Simulation summary

1. PtSiP2 (P-4m2): RPA@r²SCAN formation energy per atom -0.27 eV atom⁻¹
2. RbKS (P4/nmm): r²SCAN calculated E_gap 2.69 eV
3. double perovskite Ba2InSbO6: GGA-PBEsol (remark: without LO-TO splitting) top zone-centre optical mode 738 cm-1
4. BaZnO2 (P3121), -3.6% axial strain in the [0001] direction: r²SCAN static relative permittivity 13.0
5. 4H-Ag (P63/mmc), +2.4% axial strain in the [11-20] direction: GFN1-xTB (tight binding) lowest zone-center optical phonon frequency (negative if imaginary) 46.04 cm-1
6. Mg3Zr2 (R-3m), +3% (0001) biaxial strain, out-of-plane dimension fixed: r²SCAN (remark: without LO-TO splitting) top zone-centre optical mode 236 cm-1
7. BaCo2F6 (P-31m): GGA-PBEsol (remark: without LO-TO splitting) top zone-centre optical mode 445 cm-1
8. Cd2OS (P3m1), at a pressure of 1 GPa: r²SCAN+D3(BJ)+SOC volume 19.9 Å³ per atom
9. Mg3ZnO4 (Cmmm), at a pressure of 8 GPa: HSE06+BSE n(589 nm) with excitonic effects 1.887
10. L12 VPd3, (111) biaxial strain, ε = +1.6%: r²SCAN+rVV10 (remark: not the ground state) net spin moment 0.34 μB per atom
11. BaPt2As (I-42d), -2% axial strain in the [110] direction: r²SCAN (remark: without LO-TO splitting) top zone-centre optical mode 316 cm-1
12. Ba2H2BrCl3 (Pm): HSE06+BSE exciton binding energy (lowest direct state) 0.883 eV, n(589 nm) with excitonic effects 1.929
13. CdInGaTe2S2 (P1): r²SCAN ρ 5.001 g/cm^3, average nearest-neighbour interatomic distance 2.462 Å, lattice parameter along the a axis 5.780 Å, length of lattice vector b 6.016 Å, cell parameter along the c axis 7.058 Å, mean distance d_avg of the 4 nearest atoms from the Cd site 2.701 Å
14. Be2Hg2STe3 (Pmm2): HISS (remark: without LO-TO splitting) top zone-centre optical mode 506 cm-1
15. Sc2CS (R3m), (0001) biaxial strain, ε = +2%: r²SCAN calculated E_gap 0.38 eV
16. SrNiRuGe2 (I-4m2), (001) biaxial strain, ε = +1.5%: GGA-PBEsol lowest zone-center optical phonon frequency (negative if imaginary) 129.9 cm-1
17. Ca2Pd3Si (R-3m): r²SCAN density of states within about 0.2 eV of the Fermi energy 0.275 states/eV per atom
18. LiZrNO (Pmmn): TPSSh calculated E_gap 2.57 eV
19. SrGaAlS4 (P4/nbm): r²SCAN effective mass of electrons 0.40 m₀
20. Mg2SbN (R-3m): HSE bulk modulus K 82 GPa
21. AgZn4 (C2/m): PET-MAD-S 1.6 (machine-learned potential) volume 14.8 Å³ per atom
22. In2B2AsSb3 (Pmm2): r²SCAN+D3(BJ)-ATM formation energy per atom 0.29 eV atom⁻¹
23. ZnO2 (Pa-3): r²SCAN+D4 lowest zone-center optical phonon frequency (negative if imaginary) 132.1 cm-1, mean high-frequency relative permittivity 3.791, direction-averaged n(0) 1.947, refractive index difference n_e − n_o 0.000
24. YNiB2 (Amm2), at a pressure of 4 GPa: r²SCAN lattice parameter along the a axis 3.773 Å, length of lattice vector b 4.761 Å, cell parameter along the c axis 5.898 Å, ρ 5.305 g/cm^3, average nearest-neighbour interatomic distance 1.953 Å, shortest Y–neighbor distance in the first coordination shell 2.693 Å